Simulation summary

At the r2SCAN level, Mg on Si's site next to interstitial F in 4H-SiC (P63mc) (4H polytype, charge -1, C1 but nearly Cs symmetry) (remark: the structure changed as it relaxed; further local modes may be missing) shows a F-C bond distance at the defect site of 1.430 angstrom, a Mg-F bond distance at the defect site of 1.772 angstrom and a total spin magnetic moment of 0 μB.